{"compound": "cubic KHgBi intermetallic", "space_group": "F-43m", "method": "PBEsol", "ρ(300 K) for 8 nm × 8 nm wire [μΩ·cm]": 155.9}